{"compound": "orthorhombic CoPS", "space_group": "Pca2₁, No. 29", "method": "r2SCAN", "shear modulus [GPa]": 138, "Young's modulus [GPa]": 321}
{"compound": "tetragonal ScBaO₂F", "space_group": "P4/mmm, No. 123", "method": "r2SCAN", "shear modulus [GPa]": 80, "Young's modulus [GPa]": 199}
{"compound": "tetragonal LaSrF₄", "space_group": "P4/mmm, No. 123", "method": "r2SCAN", "shear modulus [GPa]": 37, "Young's modulus [GPa]": 96}
{"compound": "WOs2Rh2", "space_group": "P63/mmc", "method": "r2SCAN", "shear modulus [GPa]": 164, "Young's modulus [GPa]": 425}